Simulation summary

| formula | symmetry | theory | remark | net moment [μB per atom] |
|---|---|---|---|---|
| La<sub>3</sub>GaO<sub>6</sub> | Cmc2<sub>1</sub> | DFT-HSE06 | - | 0.00 |
| Ca<sub>3</sub>O<sub>2</sub>(OH)<sub>2</sub> | R-3m | r2SCAN+rVV10 | - | 0.00 |
| zinc thioaluminate | R3m | r2SCAN+rVV10 | - | 0.00 |
| Ba<sub>3</sub>GeO | R-3c | DFT-r2SCAN | - | 0.00 |
| LaCBr | C2/m | DFT-r2SCAN | - | 0.00 |
| LiCuO2 | C2/m | r2SCAN+rVV10 | - | 0.00 |
| La2NiOsSi6 | P4mm | r2SCAN+rVV10 | - | 0.00 |
| thorium germanate | I4<sub>1</sub>/amd | DFT-HSE06 | - | 0.00 |
| CaY<sub>4</sub>Ge<sub>3</sub> | P-31m | DFT-r2SCAN | - | 0.00 |
| GeBr2 | P-3 | r2SCAN+rVV10 | - | 0.00 |
| LiPt<sub>2</sub>In | I4/mmm | DFT-r2SCAN | - | 0.00 |
| CsRb<sub>2</sub>Ag<sub>3</sub>As<sub>2</sub> | R-3m | r2SCAN+rVV10 | - | 0.00 |
| Ho<sub>2</sub>ScTaO<sub>7</sub> | Imma | DFT-r2SCAN | 4f moments left out | 0.00 |
| Hg3Ga2Te5I2 | Amm2 | r2SCAN+rVV10 | - | 0.00 |
| CsNb<sub>9</sub>Se<sub>18</sub> | P-3m1 | DFT-r2SCAN | the magnetic order is undecided | 0.10 |
| Li2MnWO6 | R-3, No. 148 | DFT-r2SCAN | - | 0.00 |
| La<sub>2</sub>NiGe<sub>2</sub> | C2/m | DFT-r2SCAN | - | 0.00 |
| OsRhIr<sub>2</sub>Al<sub>4</sub> | P4/mmm | DFT-PBE | - | 0.00 |
| Li<sub>2</sub>Ti<sub>3</sub>CuBi<sub>3</sub> | P6<sub>3</sub>/mcm | r2SCAN+rVV10 | - | 0.00 |
| Ba<sub>2</sub>CaCl<sub>6</sub> | P-62m | DFT-r2SCAN | - | 0.00 |
| PdAs<sub>6</sub>P | Pm-3m | DFT (LDA) | - | 0.00 |
| InHfF<sub>7</sub> | Amm2 | DFT-r2SCAN | - | 0.00 |
| SnTe | R3m | rev-vdW-DF2 | - | 0.00 |
| calcium bromide chloride | Pmn2<sub>1</sub> | r2SCAN+rVV10 | - | 0.00 |